Simulation summary

- Cu7Au5 (space group P4/mmm): r²SCAN mass density 14.06 g/cm3, signed distance to the hull of all other phases (positive above) 13 meV per atom, energy of cohesion 3.74 eV atom⁻¹, electronic density of states at the Fermi level N(EF) 0.28 per eV per atom
- Bi7Ta3O18 (space group P1): DD-r2SCANH with spin-orbit coupling calculated band gap Eg 3.79 eV
- K3Ta3O6(BO3)2 (space group P-62m), (10-11)-oriented surface: r²SCAN γ_surf 1.19 J/m^2
- Hg2GeSe4 (space group I-4), neutral Se-site vacancy: r2SCANh change in net magnetic moment per vacancy 0.00 μ_B